First-principles data

[rev-vdW-DF2] rhombohedral NiZnPBr (space group R3m, No. 160): V/N = 17 A^3/atom
[MEAM (force field)] rhombohedral Fe2CoNi2 (space group R-3m, No. 166), -1.5% biaxial strain in the (0001) plane: V/N = 11 A^3/atom
[PBEsol] tetragonal SrCaRu2O6 (space group P4/mmm, No. 123), at 8 GPa: V/N = 11 A^3/atom
[PET-OMat-S (machine-learned potential)] Fe2Ga3Al3 (space group P2/m), +1% biaxial strain in the (001) plane: V/N = 16 A^3/atom
[r2SCAN] MgNi4S6 (space group R-3): V/N = 15 A^3/atom
[SevenNet-l3i5 (machine-learned potential)] tetragonal Ruddlesden-Popper Sr3Hf2O7 (space group I4/mmm, No. 139): V/N = 15 A^3/atom
[rVV10] MoSTe (space group R3m), +1% uniaxial strain along [1-100]: V/N = 22 A^3/atom
[PBE] monoclinic Pt3Cd4 (space group C2/m, No. 12): V/N = 21 A^3/atom
[PBE] tetragonal Mg2ZnO3 (space group I4/mmm, No. 139), +1.5% biaxial strain in the (001) plane: V/N = 10 A^3/atom
[GFN1-xTB (tight binding)] orthorhombic In4PAs3 (space group Amm2, No. 38): V/N = 28 A^3/atom
[rev-vdW-DF2] trigonal PbBeS2 (space group P3m1, No. 156): V/N = 22 A^3/atom
[r2SCAN+rVV10] hexagonal W3MoTe8 (space group P-6m2, No. 187): V/N = 26 A^3/atom
[PBE+D3(BJ)] trigonal VSnS4 (space group P-3m1, No. 164), -0.5% uniaxial strain along [1-100]: V/N = 20 A^3/atom
[PET-OMat-S (machine-learned potential)] rhombohedral CrFePt2Cd2 (space group R3m, No. 160) (remark: not the ground state): V/N = 21 A^3/atom
[PBEsol] FeCo2Ni (space group P-6m2): V/N = 11 A^3/atom
[PBE+D3(BJ)] monoclinic TaMo3S5Se3 (space group Pm, No. 6), -0.75% uniaxial strain along [001]: V/N = 18 A^3/atom